DFT results

r2SCAN+U run on iron iridium fluoride (Fe₃IrF₁₂) in R-3c finished: formation energy = -2.36 eV/atom
DFT-PBE run on RbTlO2 in R-3m finished: shear modulus G = 22 GPa, Young modulus = 60 GPa